* HfPtAu2 (Pmmn): r²SCAN absorptive part ε2 of the interband dielectric function averaged from 800 to 2500 nm 25
* La₂Pd₄AuAs₃ (P4̄m2): r²SCAN absorptive part ε2 of the interband dielectric function averaged from 800 to 2500 nm 27
* Sc3RhC4 (Immm): r²SCAN absorptive part ε2 of the interband dielectric function averaged from 800 to 2500 nm 11
* TiCoRhCu (Pmmm): r²SCAN absorptive part ε2 of the interband dielectric function averaged from 800 to 2500 nm 29
* La₂Au₂Si₃ (Cmcm): r²SCAN absorptive part ε2 of the interband dielectric function averaged from 800 to 2500 nm 29
* WFe₃ (P4/mmm): r²SCAN absorptive part ε2 of the interband dielectric function averaged from 800 to 2500 nm 45
* Hf3NiPt2GaAl2 (Amm2): r²SCAN absorptive part ε2 of the interband dielectric function averaged from 800 to 2500 nm 24
* ScTi₂Pd₈ (C2/m): r²SCAN absorptive part ε2 of the interband dielectric function averaged from 800 to 2500 nm 39
* La₃ZrP₅ (P6₃/mcm): r²SCAN absorptive part ε2 of the interband dielectric function averaged from 800 to 2500 nm 10
* Pd₇Cu₄Ag (C2/m): r²SCAN absorptive part ε2 of the interband dielectric function averaged from 800 to 2500 nm 49
* BaZrIr (P4/nmm): r²SCAN absorptive part ε2 of the interband dielectric function averaged from 800 to 2500 nm 20
* YCuPb (P6₃mc): r²SCAN absorptive part ε2 of the interband dielectric function averaged from 800 to 2500 nm 13
* Zr3Ru3Ge2Si (P-62m): r²SCAN absorptive part ε2 of the interband dielectric function averaged from 800 to 2500 nm 19
* Pr2MoC2 (P42/mnm): r²SCAN absorptive part ε2 of the interband dielectric function averaged from 800 to 2500 nm 33
* Rh₂ZrSb (P6₃/mmc): r²SCAN absorptive part ε2 of the interband dielectric function averaged from 800 to 2500 nm 20
* Ba2Au3ZnSb4 (P-4m2): r2SCAN+rVV10 absorptive part ε2 of the interband dielectric function averaged from 800 to 2500 nm 16
* SrAg₂BS₄ (I4̄2m): r²SCAN absorptive part ε2 of the interband dielectric function averaged from 800 to 2500 nm 8.3
* Zr₂NiIr (Pmn2₁): r²SCAN absorptive part ε2 of the interband dielectric function averaged from 800 to 2500 nm 40
* Mg₂AgAu₉ (P4/mmm): r²SCAN absorptive part ε2 of the interband dielectric function averaged from 800 to 2500 nm 22
* CaIr4Si3 (P4/mmm): r²SCAN absorptive part ε2 of the interband dielectric function averaged from 800 to 2500 nm 30
* La₄IrS₃ (I4/mmm): r2SCAN+rVV10 absorptive part ε2 of the interband dielectric function averaged from 800 to 2500 nm 7.8
* Ba₃Ag₂Al₄ (C2/m): r²SCAN absorptive part ε2 of the interband dielectric function averaged from 800 to 2500 nm 25
* BaPdSn₃ (I4mm): r²SCAN absorptive part ε2 of the interband dielectric function averaged from 800 to 2500 nm 27
* Ba₃Au₂Ge₂ (Immm): r²SCAN absorptive part ε2 of the interband dielectric function averaged from 800 to 2500 nm 18